- gas-phase LaCl3(NH3) fragmenting into LaCl2(NH3) and atomic chlorine: PBE0-D3(BJ)//ωB97X-D3(BJ) (remark: not checked against measurements) ΔE_diss(0 K) 5.48 eV